Simulation summary

NbRuAl2 [I-4m2] by PBE -> density of states within about 0.4 eV of the Fermi level 0.521 states/eV per atom
Ti₃AlC₂ MAX phase, Mo substituting for Ti (Mo_Ti) (3-fold site), 16.7% Mo doping by PBEsol (remark: doubtful: the average over energy may be far from the value at the Fermi level itself, and can even change the other way) -> density of states within about 0.4 eV of the Fermi level 0.330 states/eV per atom
L11 NiCu [No. 166] by PW91 (remark: doubtful) -> density of states within about 0.4 eV of the Fermi level 0.901 states/eV per atom, spin polarisation near the Fermi level -23.68 %, largest spin moment on one atom 0.221 μB
RuNiAl₂ [No. 123], neutral Ni-on-Al antisite defect (Ni_Al), 32 atoms/cell by PBEsol -> density of states within about 0.4 eV of the Fermi level 0.462 states/eV per atom
TiCrN₂ [No. 123] by rSCAN -> density of states within about 0.4 eV of the Fermi level 0.311 states/eV per atom, spin polarisation near the Fermi level -18.52 %, largest spin moment on one atom 2.662 μB
Ca₂HfRuO₆ [No. 87] by rSCAN -> density of states within about 0.4 eV of the Fermi level 0.242 states/eV per atom, spin polarisation near the Fermi level -99.30 %, largest spin moment on one atom 1.451 μB
Ta2NbRu3 [P4/mmm] by PW91 (remark: doubtful: the average over energy may be far from the value at the Fermi level itself, and can even change the other way) -> density of states within about 0.4 eV of the Fermi level 0.840 states/eV per atom
WNbSe₂Te₂ [No. 156], neutral W-on-Nb antisite defect (W_Nb), 24 atoms/cell by r2SCAN+rVV10 (remark: doubtful) -> density of states within about 0.4 eV of the Fermi level 0.302 states/eV per atom
B82-Zr₂Al, neutral missing Al atom (v_Al), 36 atoms/cell by PBEsol -> density of states within about 0.4 eV of the Fermi level 1.008 states/eV per atom
BaPtAs [No. 198] by PBEsol -> density of states within about 0.4 eV of the Fermi level 0.420 states/eV per atom
TaSi₃C₄ [No. 156] by MS2 (remark: doubtful) -> density of states within about 0.4 eV of the Fermi level 0.219 states/eV per atom
orthorhombic IrSi by PBE -> density of states within about 0.4 eV of the Fermi level 0.374 states/eV per atom
MoAl₅ [No. 182], Si substituting for Al (Si_Al) (site 2 of 3), on 1 of 30 sublattice sites by PBEsol -> density of states within about 0.4 eV of the Fermi level 0.216 states/eV per atom
LaCeNi5Cu5 [Amm2] by PBE -> density of states within about 0.4 eV of the Fermi level 1.051 states/eV per atom, energy of mixing from La2Ni5Cu5 and Ce2Ni5Cu5 in the Amm2 structure -4.109 meV/atom
Pb₃Si₂C [No. 119], neutral missing Si atom (v_Si), 30 atoms/cell by PBE -> density of states within about 0.4 eV of the Fermi level 0.274 states/eV per atom
ordered W₀.₇₅Mo₀.₂₅Si₂ [No. 71], neutral missing Si atom (v_Si) (site 2 of 3), 36 atoms/cell by PBE -> density of states within about 0.4 eV of the Fermi level 0.296 states/eV per atom
TaNbWSe₄S₂ [No. 8] by LDA (remark: doubtful: the average over energy may be far from the value at the Fermi level itself, and can even change the other way) -> density of states within about 0.4 eV of the Fermi level 0.397 states/eV per atom
Nb4CP3 [P3m1] by PBE -> density of states within about 0.4 eV of the Fermi level 0.493 states/eV per atom
AuCo₂Sn [No. 187], Pd substituting for Au (Pd_Au), 25% Pd doping by r2SCAN -> density of states within about 0.4 eV of the Fermi level 0.687 states/eV per atom, spin polarisation near the Fermi level -46.70 %, net spin moment of the cell 11.91 μB, largest spin moment on one atom 1.596 μB
CSi3 [C2/m] by SCAN -> density of states within about 0.4 eV of the Fermi level 0.114 states/eV per atom
Ni₂B [No. 140] by r2SCAN -> density of states within about 0.4 eV of the Fermi level 0.625 states/eV per atom
Zr₂RuPtNi₂Si₄ [No. 21] by WC -> density of states within about 0.4 eV of the Fermi level 0.531 states/eV per atom
Ga₃Te₄ [No. 227], Zn substituting for Ga (Zn_Ga) (4-fold site), 8.33% Zn doping by PBE -> density of states within about 0.4 eV of the Fermi level 0.304 states/eV per atom
BAlSb2 [R3m], Ge substituting for B, 1 in 7 by r2SCAN+SOC -> density of states within about 0.4 eV of the Fermi level 0.120 states/eV per atom